{"compound": "Al6AsP2Sb3", "space_group": "Cm, No. 8", "system": "-1.6% [001] uniaxial strain", "method": "DFT-PBE", "a-axis lattice constant [Å]": 7.209, "b [Å]": 12.57, "cell parameter along the c axis [Å]": 7.133, "D_calc [g/cm^3]": 3.601, "mean NN distance [Å]": 2.474, "d_min(P–first shell) [Å]": 2.382}